DFT results

Ba2ZrTiO6 [P4mm], +1.5% biaxial strain in the (110) plane
functional: rigid-ion Morse (force field)
remark: doubtful
cell volume per atom: 14.1 Å^3/atom

MgMnF4 [Cmmm, #65], under uniaxial strain of +3% in the [010] direction
functional: HSE
computed band gap E_g: 5.11 eV

Ba3Ti2SnO9 [Cmmm, #65], at 2.5 gigapascals
functional: r²SCAN
m_e*: 2.11 m₀

HfCrSb2 [P-3m1, #164]
functional: SevenNet-l3i5 (machine-learned potential)
remark: not the ground state
ΔH_f: -0.22 eV/atom

Ta3VS10 [Pm, #6]
functional: GGA-PBE
hole eff. mass (directional harmonic avg.): 1.590 m₀

Sn3Ge3Si2 [P3m1], +0.5% biaxial strain in the (11-20) plane
functional: SevenNet-0 (machine-learned potential)
E_strain: 0.290 meV atom⁻¹
average in-plane normal stress (+ tensile, − compressive): 0.339 GPa

ordered Ta0.5Nb0.5C [R-3m, #166], under uniaxial strain of +2.25% in the [0001] direction
functional: GGA-PBEsol
cell volume per atom: 11.1 Å^3/atom

MgZnTe2 [P-4m2]
functional: GGA-PBE
mass density: 4.473 g/cm^3
nearest-neighbor distance averaged over all atoms: 2.725 Å
lattice parameter a: 4.474 Å
unit-cell parameter c: 6.396 Å
average distance from the Mg site to its 4 nearest neighbors: 2.803 Å